At the MACE-MPA-0+D3(BJ) (machine-learned potential) level, Ba3Sn2O7 in Cmmm (+2% biaxial strain in the (001) plane) shows a total energy per atom referenced to zero strain of 5.897 meV atom⁻¹ and an avg. in-plane stress (+ = tension) of 2.704 GPa.

According to PBEsol, Sc6Sn2C in Fm-3m has a volume per atom of 19.9 Å³/atom.

At the LDA level, BaSrB2S5 in P1 (remark: doubtful: it includes the strain energy of another functional's geometry) shows an alloy formation enthalpy from the P1 parent compounds Sr2B2S5 and Ba2B2S5 of 16.34 meV atom⁻¹.

According to PET-OMat-S (machine-learned potential), TbAgTe2 in P-42_1m has a volume per atom of 30.1 Å³/atom.

At the SCAN+rVV10 level, Na2BrF in P4/mmm shows a volume per atom of 19.9 Å³/atom.

At the PBEsol level, Eu2Fe4AsP3 in Amm2 shows a formation energy per atom of -0.96 eV/atom.

According to DD-r2SCANH, Na3InI2Cl4 in P-1 has a computed electronic band gap of 4.67 eV.

According to LDA+U, Mg2CdZnTe4 in P-4m2 (+2% biaxial strain in the (110) plane) has a lowest zone-center optical phonon frequency (negative if imaginary) of 32.28 cm-1, a ⟨ε_∞⟩ of 7.142 and an isotropically averaged refractive index n(λ → ∞) of 2.672.